First-principles data

r2SCAN+rVV10 predicts that MnZn2N3 (Cmc21) (remark: not the ground state) has a net spin moment of 0.33 μB per atom.
HSE06 hybrid DFT gives a (001) film of MnAl2Ge (about 8 Å thick (on the ordered crystal's own axes), with Ga for the outermost Al) a net spin moment of 0.79 μB per atom.
DFT-LDA gives CrSb3Se4S4 (C2/m) a net spin moment of 0.14 μB per atom.
r2SCAN meta-GGA predicts that CoMnVS4 (Cm) (remark: doubtful) has a net spin moment of 0.10 μB per atom.
GGA-PBEsol gives a (101)-oriented CoNi4Cu surface (P4/mmm) (thickness t = 9.6 Å) a net spin moment of 0.68 μB per atom.
HISS predicts that a (100)-oriented Fe5Co3 surface (I4/mmm) (thickness t = 5.9 Å) (remark: doubtful: the cells may be in different spin or electronic states, so their differences needn't come from the stated change) has a net spin moment of 2.60 μB per atom.
HISS predicts that a (010)-oriented TbSeO3Cl surface (Pnma) (thickness t = 3.5 Å) has a net spin moment of 1.00 μB per atom.
GGA-PBEsol gives a (10-10)-oriented URuGa surface (P-62m) (thickness t = 5.8 Å) a net spin moment of 0.61 μB per atom.
r2SCAN+D3(BJ) gives NbWV2S5Te3 (Pm) a net spin moment of 0.24 μB per atom.
AM05 predicts that Cs2Cu2CrTe4 (C2/m) has a net spin moment of 0.32 μB per atom.
GGA-PBEsol predicts that Co2PtNi9 (P-3m1) has a net spin moment of 0.78 μB per atom.
r2SCAN meta-GGA gives a (0001)-oriented MnNi3 surface (P63/mmc) (thickness t = 8.1 Å) a net spin moment of 1.51 μB per atom.